When substitutional lithium on the zinc site next to a vacant zinc site in wurtzite zinc monoxide (charge -2, spin 1/2, about C1 symmetry, nucleus: Zn with 4 O at 1.93 to 1.98 Å, 1.97 Å from the atom with the most spin) is calculated with PBEsol on HSE06 geometries, the ⁶⁷Zn electric quadrupole coupling e²qQ/h is 4.92 MHz and the integrated spin magnetization in the atom's Voronoi volume is 0.019 electrons.
When Hf on In's site next to a vacancy of Ga in InGaZnO4 [P2/m] (Ga and Zn ordered in rows, charge -1, spin 1/2, on the In site with 6 O at a mean 2.19 Å, about C1 symmetry, nucleus: Zn with 4 O at 1.95 to 2.00 Å, 1.96 Å from the atom with the most spin, the higher in isotropic coupling's size of 2 such) is calculated with DD-PBE0 on HSE06 geometries (remark: the sign means little, as η is near 1), the ⁶⁷Zn electric quadrupole coupling e²qQ/h is 10.1 MHz.
When a substitutional zinc impurity next to a substitutional zinc impurity in diamond cubic elemental silicon [Fd-3m] (charge +1, spin 1/2, about C2h symmetry, nucleus: Zn with 3 Si at 2.37 to 2.41 Å and 1 Zn at 2.77 Å, part of the defect, 2.37 Å from the atom with the most spin, mean of 2 alike) is calculated with HSE06 hybrid DFT (remark: probably depends on the cell's size; sensitive to the k-mesh), the ⁶⁷Zn electric quadrupole coupling e²qQ/h is 48.8 MHz, the EFG asymmetry (Vxx − Vyy)/Vzz is 0.33, the integrated spin magnetization in the atom's Voronoi volume is 0.056 electrons, the l = 0 projected spin population in the atom's PAW sphere is -0.003 electrons, the Np↑ − Np↓ in the atom's PAW sphere is 0.033 electrons and the d-orbital spin population in the atom's PAW sphere is 0.005 electrons.
We ran HSE06 hybrid DFT on substitutional zinc on the silicon site in 4H-carborundum (4H polytype, charge -1, spin 1/2, on the hexagonal site of Si, about Cs symmetry, nucleus: Zn with 4 C at 2.00 to 2.17 Å, part of the defect, 2.17 Å from the atom with the most spin) and found that its ⁶⁷Zn electric quadrupole coupling e²qQ/h is 45.9 MHz, its EFG asymmetry (Vxx − Vyy)/Vzz is 0.07, its integrated spin magnetization in the atom's Voronoi volume is 0.075 electrons, its l = 0 projected spin population in the atom's PAW sphere is -0.007 electrons, its Np↑ − Np↓ in the atom's PAW sphere is 0.045 electrons and its d-orbital spin population in the atom's PAW sphere is 0.032 electrons.
When Zn on In's site next to interstitial H in bixbyite In2O3 [Ia-3] (charge +1, spin 1/2, on the In site with 6 O at a mean 2.19 Å, about C1 symmetry, nucleus: Zn with 4 O at 1.97 to 2.12 Å, part of the defect, 2.61 Å from the atom with the most spin) is calculated with PBEsol on HSE06 geometries, the ⁶⁷Zn electric quadrupole coupling e²qQ/h is -9.17 MHz and the integrated spin magnetization in the atom's Voronoi volume is 0.021 electrons.